Simulation summary

formula; case; theory; remark; result
clean (110) surface of tungsten; "reaction [C2H3O2]* + Mo(PhEt)2 → [C2H3O2]Mo(PhEt)* + PhEt (Mo(PhEt)2 = bis(ethylbenzene)molybdenum) at a full inhibitor layer of acetic acid (bound by AcOH → C2H3O2* + ½ H2; 7.4 per nm²), 1.48 nm² cell"; rev-vdW-DF2//r2SCAN+rVV10; not checked against measurements; "E(adsorbed products) − E(separated reactants) 1.46 eV; overall reaction energy, separated reactants to separated products 1.45 eV"
a-InGaZnO4 (6.9 OH/nm²); "reaction [C6H6N]* + HfCl4 → Cl* + [C6H6N]HfCl3 at a full inhibitor layer of aniline (bound by aniline + OH* → C6H6N* + H2O; 4.3 per nm²), less one molecule per cell,, 1.16 nm² cell"; HSE06-D3(BJ)//r2SCAN+rVV10; "not checked against measurements; one patch of a glass that a learned potential made; the slab has a lower form"; E(adsorbed products) − E(separated reactants) -0.69 eV
silicon (100)-(2×1) surface in which every dimer carries one OH group and one hydrogen atom (OH always on the same side of the row); reaction Si-H* + MoO2Cl2 → Si-(MoO2Cl2·H)*, 1.18 nm² cell; HSE06-D3(BJ)//r2SCAN+rVV10; not checked against measurements; E(adsorbed products) − E(separated reactants) -0.99 eV
amorphous Al2O3 with 7.2 OH per nm²; "reaction O-H* + MoO2Cl2 → O-MoO2Cl* + HCl at a full inhibitor layer of phenol (bound by phenol + OH* → C6H5O* + H2O; 3.6 per nm²), 1.11 nm² cell"; rev-vdW-DF2//r2SCAN+rVV10; "not checked against measurements; one patch of a glass that a learned potential made; the separated products may be too high; the slab has a lower form"; overall reaction energy, separated reactants to separated products -0.03 eV
a-SiO2 (4.1 OH/nm²); "reaction [C8H17O3P]H* + RuO4 → [C8H17O3P]ORuO2(OH)* at a full inhibitor layer of octylphosphonic acid (bound by OctPO3H2 + OH* → PC8H18O3* + H2O; 4.1 per nm²), less one molecule per cell,, 1.45 nm² cell"; HSE06-D3(BJ)//r2SCAN+rVV10; "not checked against measurements; one patch of a glass that a learned potential made; the reference layer relaxed to a lower form; the slab has a lower form"; E(adsorbed products) − E(separated reactants) -1.82 eV
the reaction CH4* → CH3* + H* on Al-terminated Al3Ti(110); -; optB88-vdW//rev-vdW-DF2; not checked against measurements; reaction energy at infinite separation of the adsorbed species 0.49 eV
clean (0001) surface of ruthenium; "reaction Hf(NMe2)4 → C8H23HfN4* + H* (by C-H scission; Hf(NMe2)4 = tetrakis(dimethylamido)hafnium) at a full inhibitor layer of diethyl sulfide (bound by Et2S → C2H5S* + C2H5*; 2.5 per nm²), less one molecule per cell,, 1.57 nm² cell"; r2SCAN+rVV10; "not checked against measurements; no path to this product was searched; the inhibitors move aside, over an unknown barrier"; E(adsorbed products) − E(separated reactants) -2.01 eV
dissociation of adsorbed N2 into 2 adsorbed N atoms on Rh(111) at a N precoverage of 6.0 nm⁻²; 1.01 nm² cell; RPBE//rev-vdW-DF2; "not checked against measurements; the layer rearranges into a lower form than its reference; the layer has a lower arrangement that the search missed"; reaction energy at infinite separation of the adsorbed species 1.57 eV